Formula  Space group  System  Functional  Remark  Result
fluorinated rutile SnO2(110), with 4.7 terminal F and 4.7 bridging F per nm²  -  -  HSE06//r²SCAN+rVV10  a thin slab's edges, which may be those of its other face  valence band maximum relative to vacuum -10.93 eV; E_CBM − E_vac -7.64 eV
polar Pca2₁ phase of ZrO2 with 6.25 cat.% In and compensating vacancies on 1.56% of O sites  -  (001) film at -2% biaxial strain, one quasi-random Zr30In2O63 cell, single domain, axis 1 the long one and 3 along the polarization as counted from fluorite  r2SCAN  not checked against measurements; functionals disagree widely  piezoelectric modulus d33,f of a laterally clamped film along the surface normal -1.29 pm/V
orthorhombic ZrAl  Cmcm  0.2 at.% excess Zr  PBEsol + transition-state theory with r²SCAN vibrations  the same calculation in r2SCAN missed its lab check on diffusion in compounds; a lower path may exist  Ea of Al net-transport diffusivity (not tracer) at 300 °C, ∥ c 2.09 eV; log10 D_Al (cm²/s) at 100 °C, ∥ c, net transport, not tracer -33.2; log10 D_Al (cm²/s) at 300 °C, ∥ c, net transport, not tracer -23.4; log10 D_Al (cm²/s) at 400 °C, ∥ c, net transport, not tracer -20.6
reaction Ru(chd)(CO)3* → Ru(cyclo[CH2CHCHCHCHCH])(CO)3* + H* on Ru(0001) precovered with 7.5 H per nm²  -  1.59 nm² cell, chd: 1,3-cyclohexadiene  RPBE//rev-vdW-DF2  -  reaction barrier measured from the adsorbed reactant 0.97 eV; transition-state energy relative to the gas-phase reactant 0.08 eV; TS energy shift, covered minus clean surface, gas-referenced 0.35 eV
polar orthorhombic (Pca21) Hf0.5Zr0.5O2 with Y on 6.25% of the cation sites and compensating vacancies on 1.56% of the O sites  -  (111) film at -3% biaxial strain, one quasi-random Hf15Zr15Y2O63 cell, lowest unconstrained path found for polarization reversal in 32 formula units  r²SCAN+rVV10  the saddle is unconfirmed  VTS per cation 33.08 Å^3; calculated E_gap (at the transition state) 4.38 eV
freestanding single-vacancy graphene (one C removed) with one Ar atom on it  -  in its physisorption well  HSE06-D3(BJ) on r²SCAN+rVV10 geometries  -  total spin moment Ms 2 μ_B
gas-phase reaction VCl4 + NH3 → VCl3(NH2) + HCl  -  -  transition-state theory on CCSD(T)//PBE0-D3(BJ)  not checked against measurements; the barrier from the reactants' complex may be much higher  log10(k′/s⁻¹), with k′ the pseudo-first-order rate constant at 100 Pa co-reactant and 200 °C -5.0; log10(k′/s⁻¹), with k′ the pseudo-first-order rate constant at 100 Pa co-reactant and 300 °C -3.6; log10(k′/s⁻¹), with k′ the pseudo-first-order rate constant at 100 Pa co-reactant and 400 °C -2.6
ferroelectric orthorhombic hafnium oxide  -  V_O, on the O site with 4 Hf neighbours at a mean 2.18 Å, net spin 0 μB at charge +2 and 1 μB at charge +1, in a metastable form at charge +1  r2SCAN  such barriers missed their lab check, and real ones can be far lower  non-radiative electron-capture barrier by Marcus theory, starting from charge state +2 0.08 eV; classical barrier for hole capture at charge state +1 (configuration-coordinate diagram) 0.71 eV; hole capture barrier from Marcus theory (initial charge state +1) 0.47 eV